First-principles data

Crystal, Symmetry, Theory, Valence spin splitting [meV], Valence spin splitting coefficient α [eV Å], Conduction spin splitting [meV], Conduction spin splitting coefficient α [eV Å]
monoclinic BaGaS4Sb, P21/m, r2SCAN+SOC, 0.00, 0.00, 0.00, 0.00